DFT results

According to PBEsol, PdPtSi2 (P21/m) has a computed band gap of 0.00 eV.
According to PBE, MgMn2S4 (Fd-3m) (-4.5% uniaxial strain along [110]) has a density of states within about 0.4 eV of the Fermi level of 0.590 states/eV per atom, a spin polarisation near the Fermi level of -78.93 % and a largest spin moment on one atom of 1.976 μB.
According to PBEsol, InGaAlN3 (P3m1) (-2.4% [0001] uniaxial strain) has a volume of 12.2 Å³ per atom.
According to revPBE, a two-dimensional structure of niobium diselenide (NbSe2) (uniaxial strain of -2.4% in the sheet plane, transverse to the shortest primitive vector) has a work function of 5.42 eV.
According to PBE, Cu2InGaO4 (Pnnm) ((100) in-plane biaxial strain of +2%, no out-of-plane cell relaxation) has a computed smallest direct gap of 0.246 eV.
According to PBE, BeAu4O6 (R-3m) has an energy of formation of -0.34 eV per atom.
At the MACE-MPA-0 (machine-learned potential) level, Mg4PbP2Bi2 (P4/mmm) shows a shear modulus (Hill average) of 13.20 GPa, a Young's modulus (Hill average) of 35.82 GPa, an elastic constant C11 of 65.95 GPa, an elastic constant C12 of 34.38 GPa, an elastic constant C13 of 31.00 GPa and an elastic constant C33 of 53.40 GPa.
According to PET-MAD-S 1.6 (machine-learned potential), ordered Sc0.25In0.75N (Pm-3m) has a volume of 12.3 Å³ per atom.
According to SevenNet-0 (machine-learned potential), RuNi3Si8 (Cmmm) has an energy of formation of -0.40 eV per atom.
According to PET-OMat-S (machine-learned potential), half-Heusler HfNiSi (ε_biax = -2.25% in the (001) plane) (remark: without LO-TO splitting) has a top optical phonon of 337 cm⁻¹.
According to PBEsol, cubic perovskite magnesium metastannate has a lowest optical phonon at the zone centre (negative if imaginary) of -250.0 cm⁻¹, a mean electronic relative permittivity of 4.232, a long-wavelength refractive index (mean over directions) of 2.057 and a birefringence (extraordinary less ordinary index) of 0.000.
According to PBEsol, Rb2Zn3GeAs4 (C222) (ε_biax = +1% in the (001) plane) has a lattice constant a of 5.813 Å, a lattice constant b of 14.70 Å, a lattice constant c of 5.701 Å, a density of 5.040 g/cm³, a mean distance to the nearest neighbour of 2.730 Å and a shortest distance from Zn to its first shell of neighbours of 2.548 Å.
According to GFN1-xTB (tight binding), CoPtNi2Si4 (Pm) (remark: doubtful: it relaxed to a cell whose proportions differ from the given one's by over 8%) has a volume of 14.0 Å³ per atom.
At the PBE+D3(BJ) level, InGaSSe (P3m1) (ε_biax = +1.2% in the (0001) plane) shows a strain normal to the (0001) plane of -0.816 %.
According to PBEsol, ordered Ga0.5Al0.5N (Pm) (ε_biax = +2.4% in the (010) plane) has a volume of 11.3 Å³ per atom.
At the PET-OMAD-S (machine-learned potential) level, In3Ga3PSb5 (Cm) shows a shear modulus (Hill average) of 23.08 GPa and a Young's modulus (Hill average) of 59.60 GPa.
According to r²SCAN, CsTlMnO2 (C2/m) has a net moment of 0.00 μB per atom.
At the PBEsol level, Ni4Mg3Si3 (Pm) (at the lattice parameters of Ni4Cd3Si3) shows a computed band gap of 0.00 eV.
At the r2SCAN+rVV10 level, TiIr4Al (F-43m) (remark: doubtful: it includes the strain energy of another functional's geometry) shows an energy of formation of -0.19 eV per atom.
At the PBE level, Al2CS (P3m1) (ε_biax = -2.4% in the (11-20) plane) shows a computed band gap of 1.44 eV.
At the PBE level, In8PAs7 (R3) (+0.75% uniaxial strain along [1-100]) shows a lattice constant a of 10.69 Å, a lattice constant c of 13.04 Å, a density of 5.721 g/cm³, a mean distance to the nearest neighbour of 2.638 Å, a shortest distance from As to its first shell of neighbours of 2.649 Å and a longest distance from As to its first shell of neighbours of 2.744 Å.
At the MACE-MPA-0 (machine-learned potential) level, Co3Pt3Cu2 (R3m) shows a volume of 13.4 Å³ per atom.
According to optB88-vdW, Ba2SnTiO6 (P4/mmm) has a mean electron mass of 0.37 electron masses.
At the r²SCAN level, Co2NiSi6 (Immm) shows a density of states within about 0.2 eV of the Fermi level of 0.228 states/eV per atom.